Computed values

In experiments on TiN (Fm-3m), the work function is 4.7 eV. When the (553) surface of TiN (Fm-3m) (unreconstructed, vicinal to Ti-ended (111), second lowest-energy edge termination in PBEsol at midway chemical potentials, whose least coordinated atom is Ti with 2 neighbours, with 0.33 fewer N atoms per period than the crystal and its terraces would have) is calculated with RPBE on rescaled PBEsol geometries (remark: not checked against measurements), the work function is 4.0 eV.